Simulation summary

[r²SCAN] MoTa2CB2 (space group Pm, monoclinic): mean distance d_avg of the 5 nearest atoms from the B site = 2.092 Å